Computed values

1. NiAs-type IrSn [P63/mmc]: r²SCAN unit-cell edge length a 3.992 Å, unit cell dimension c 5.629 Å, ρ 13.29 g/cc, average nearest-neighbor distance 2.700 Å, minimum first-shell coordination distance d_min of Sn 2.700 Å, first-shell Sn bond distance (max.) 2.700 Å [experiment: a = 3.98, c = 5.56 Å (NiAs type)]
2. CdSiN2 [I-42d], -1.5% biaxial strain in the (001) plane: r²SCAN unit-cell edge length a 4.740 Å, unit cell dimension c 8.332 Å, ρ 5.980 g/cc, average nearest-neighbor distance 1.874 Å, minimum first-shell coordination distance d_min of N 1.743 Å, first-shell N bond distance (max.) 1.743 Å
3. MgCdGe2P4 [I-4]: r²SCAN unit-cell edge length a 5.759 Å, unit cell dimension c 10.73 Å, ρ 3.788 g/cc, average nearest-neighbor distance 2.388 Å
4. zinc-blende gallium nitride: r²SCAN unit-cell edge length a 4.498 Å, ρ 6.112 g/cc, average nearest-neighbor distance 1.948 Å, minimum first-shell coordination distance d_min of Ga 1.948 Å, first-shell Ga bond distance (max.) 1.948 Å [experiment: a = 4.52 Å (3C, 298 K), density = 6.095 g/cm³ (zincblende)]
5. SnV [P6/mmm]: r²SCAN unit-cell edge length a 5.436 Å, unit cell dimension c 4.622 Å, ρ 7.145 g/cc, average nearest-neighbor distance 2.743 Å, min. NN distance for Sn 2.718 Å
6. CsH₂As [Amm2]: r²SCAN unit-cell edge length a 5.076 Å, length of lattice vector b 6.266 Å, unit cell dimension c 6.036 Å, ρ 3.630 g/cc, average nearest-neighbor distance 2.001 Å, mean interatomic distance between arsenic and its 2 nearest neighbouring atoms 1.531 Å
7. NaICl2 [C2/c], +2% biaxial strain in the (001) plane: HSE unit-cell edge length a 15.44 Å, length of lattice vector b 4.395 Å, unit cell dimension c 8.127 Å, ρ 2.790 g/cc, average nearest-neighbor distance 2.620 Å, minimum first-shell coordination distance d_min of Na 2.800 Å
8. Al₂Ag₂STeSe₂ [C2], -0.5% (001) biaxial strain: r²SCAN unit-cell edge length a 12.34 Å, length of lattice vector b 5.977 Å, unit cell dimension c 6.092 Å, ρ 4.874 g/cc, average nearest-neighbor distance 2.413 Å, minimum first-shell coordination distance d_min of Ag 2.545 Å
9. Sc₂GeTe [R3m]: r²SCAN unit-cell edge length a 4.006 Å, unit cell dimension c 20.41 Å, ρ 5.097 g/cc, average nearest-neighbor distance 2.794 Å
10. GaPdNb [I4mm]: r²SCAN unit-cell edge length a 2.907 Å, unit cell dimension c 11.01 Å, ρ 9.607 g/cc, average nearest-neighbor distance 2.669 Å
11. Ag₃P₁₁ [Cm]: HSE unit-cell edge length a 13.02 Å, length of lattice vector b 7.610 Å, unit cell dimension c 6.662 Å, ρ 3.811 g/cc, average nearest-neighbor distance 2.256 Å, conventional-cell β 118.7 ° [experiment: density = 3.88 g/cm³ (monoclinic, X-ray density, X-ray diffraction)]
12. Ge₂STe [R3m], 6 GPa: r²SCAN+rVV10 unit-cell edge length a 3.898 Å, unit cell dimension c 19.26 Å, ρ 5.992 g/cc, average nearest-neighbor distance 2.652 Å, minimum first-shell coordination distance d_min of Te 2.755 Å, first-shell Te bond distance (max.) 2.755 Å
13. ZnSiN2 [I-42d], +3% biaxial strain in the (110) plane: HSE unit-cell edge length a 4.479 Å, unit cell dimension c 8.537 Å, ρ 4.716 g/cc, average nearest-neighbor distance 1.831 Å, minimum first-shell coordination distance d_min of Si 1.759 Å, first-shell Si bond distance (max.) 1.773 Å
14. CdZn3S4 [P-4m2]: r²SCAN unit-cell edge length a 3.878 Å, unit cell dimension c 11.12 Å, ρ 4.338 g/cc, average nearest-neighbor distance 2.365 Å
15. Al₂InNAs₂ [I-4m2], +3% (001) biaxial strain: r²SCAN unit-cell edge length a 3.938 Å, unit cell dimension c 15.11 Å, ρ 4.715 g/cc, average nearest-neighbor distance 2.283 Å, minimum first-shell coordination distance d_min of In 2.576 Å, first-shell In bond distance (max.) 2.576 Å
16. AgAu [P4/nmm]: r²SCAN unit-cell edge length a 2.893 Å, unit cell dimension c 8.310 Å, ρ 14.56 g/cc, average nearest-neighbor distance 2.893 Å